DFT results

monoclinic zirconium dioxide [No. 14], titanium–nitrogen defect pair (TiZr–NO), charge +2, spin 1/2, on the O site with 3 Zr at a mean 2.09 Å, about C1 symmetry, nucleus: Zr with 7 O at 2.02 to 2.29 Å, 3.07 Å from the atom with the most spin
functional: DD-PBE0 on HSE06 geometries
remark: not checked against measurements; the sign means little, as η is near 1
⁹¹Zr nuclear quadrupole coupling constant (NQCC): 28.3 MHz